According to CCSD(T) on pairs of molecules (with Hartree-Fock, MP2 and D4 for the rest), CO2 [Pa-3] has a lattice energy by CCSD(T) of 28.8 kJ/mol. At the CCSD(T) on pairs of molecules (with Hartree-Fock, MP2 and D4 for the rest) level, CNCl [Pmmn] shows a lattice energy by CCSD(T) of 43.5 kJ/mol.